First-principles data

HfWSi [P3m1] was studied in vdW-DF2, where its formation energy equals 0.13 eV per atom.
Within vdW-DF2, InBeN [P21/c] (remark: doubtful: it includes the strain energy of another functional's geometry) is found to have a formation energy of -0.43 eV per atom.
AgCoPdSn [Pm] was studied in PBEsol, where its formation energy equals -0.05 eV per atom.
Within SevenNet-0+D3(BJ) (machine-learned potential), ordered Cd0.5Zn0.5Cl2 [P2/m] is found to have a formation energy of -1.23 eV per atom.
Within BLYP, MgZn5O6 [P3m1] (remark: doubtful: it includes the strain energy of another functional's geometry) is found to have a formation energy of -1.86 eV per atom.
RuSi [P6_3/mmc] (NiAs-type starting geometry) was studied in PET-OMat-S (machine-learned potential), where its formation energy equals -0.39 eV per atom. In the lab, RuSi (phase not stated) shows a formation enthalpy of -67 kJ/mol, or -0.347 eV/atom (298 K).
In5GaP6 [P3m1] was studied in PBE+D3 (remark: doubtful: it includes the strain energy of another functional's geometry), where its formation energy equals -0.26 eV per atom.
BaSb2 [P2_1/m] was studied in SCAN (remark: doubtful: it includes the strain energy of another functional's geometry), where its formation energy equals -0.80 eV per atom.
Within MACE-MPA-0 (machine-learned potential), AsTe [Fm-3m] is found to have a formation energy of 0.07 eV per atom.
Within SevenNet-0 (machine-learned potential), NbAsP [Cm] is found to have a formation energy of -0.59 eV per atom.
RbTiSSe [Pmm2] was studied in PBEsol (remark: doubtful: it includes the strain energy of another functional's geometry), where its formation energy equals -1.01 eV per atom.
antifluorite Na2O was studied in PBE, where its formation energy equals -1.20 eV per atom. Experiment gives Na2O (Fm-3m) a formation enthalpy of -415.9 kJ/mol (298 K).
Within r2SCAN, TaNbMo2 [C2/m] (remark: doubtful: it includes the strain energy of another functional's geometry) is found to have a formation energy of -0.07 eV per atom.
LaZrNO2 [Pmma] was studied in rSCAN (remark: doubtful: it includes the strain energy of another functional's geometry), where its formation energy equals -2.98 eV per atom.
ScInAlN3 [P3m1] was studied in LDA (remark: doubtful: it includes the strain energy of another functional's geometry), where its formation energy equals -1.22 eV per atom.
Within PBEsol, La2ZnSnO6 [Fm-3m] is found to have a formation energy of -2.45 eV per atom.